## exit-channel complex of the gas-phase PtF₆ + SiH₂Cl₂ → PtClF₅ + SiH₂ClF ligand exchange, triplet multiplicity
ωB97X-D3(BJ) results
Pt–F separation for the bond that undergoes scission in the reaction: 3.67 angstrom
Mayer bond order (MBO) of the Pt–F bond cleaved during the reaction: 0.00
Si–Cl separation for the bond that undergoes scission in the reaction: 2.26 angstrom
Mayer bond order (MBO) of the Si–Cl bond cleaved during the reaction: 0.74
Pt-Cl bond distance (bond that forms during the reaction): 2.32 angstrom
Mayer bond order of the Pt–Cl bond formed in the reaction: 0.60